Computed values

A Zn atom (neighbours O at 1.88, 1.90 and 1.92 Å; nearest metal Ga at 2.69 Å; 3.62 Å from the defect) at an O vacancy holding one H (charge 0; as H on metal; the missing O was bonded to 3 Ga; nearest metals Ga at 2.2 Å, Ga at 2.3 Å, Ga at 2.4 Å, Ga at 2.7 Å and Zn at 3.0 Å) in amorphous GaZnO_x (Ga/Zn = 2/1) was studied in LAK on r2SCAN geometries (remark: not checked against measurements; a learned potential made the glass; the isotropic part lacks core polarization; this form is never the stable one in HSE06), where its isotropic ⁶⁷Zn hyperfine coupling equals 23.9 MHz, its principal ⁶⁷Zn hyperfine value (smallest in size) equals 15.7 MHz, its principal ⁶⁷Zn hyperfine value (middle in size) equals 18.6 MHz and its principal ⁶⁷Zn hyperfine value (largest in size) equals 37.2 MHz.